Calculated properties

CoNiRu (space group I4mm, No. 107) by MACE-MPA-0 (machine-learned potential) => stiffness matrix element C44 148.6 GPa, Poisson's ratio (Voigt–Reuss–Hill average) 0.274, longitudinal sound velocity vl (polycrystalline) 6.209 km s⁻¹, transverse sound velocity vt of the polycrystalline aggregate 3.464 km s⁻¹, elastic Debye temperature θD 501.3 K
LiPd2Sb (space group Fm-3m, No. 225) by rev-vdW-DF2 => stiffness matrix element C44 47.93 GPa, Poisson's ratio (Voigt–Reuss–Hill average) 0.394
N6Ti2W3Zr (space group P3m1, No. 156) by PET-OMAD-S (machine-learned potential) => stiffness matrix element C44 222.3 GPa, Poisson's ratio (Voigt–Reuss–Hill average) 0.239, longitudinal sound velocity vl (polycrystalline) 7.122 km s⁻¹, transverse sound velocity vt of the polycrystalline aggregate 4.171 km s⁻¹, elastic Debye temperature θD 636.7 K
NbNi9TaTi (space group P4mm, No. 99) by MACE-MPA-0 (machine-learned potential) => stiffness matrix element C44 81.25 GPa, Poisson's ratio (Voigt–Reuss–Hill average) 0.332, longitudinal sound velocity vl (polycrystalline) 5.484 km s⁻¹, transverse sound velocity vt of the polycrystalline aggregate 2.752 km s⁻¹, elastic Debye temperature θD 398.4 K